Within GGA-PBEsol, B2Al2AsSb3 (Fmm2) is found to have a min. optical phonon freq. at Γ (imag. as negative) of 72.86 cm^-1.

C6H10N22O4 (P-1) was studied in r2SCAN+D3(BJ), where its min. optical phonon freq. at Γ (imag. as negative) equals 43.66 cm^-1.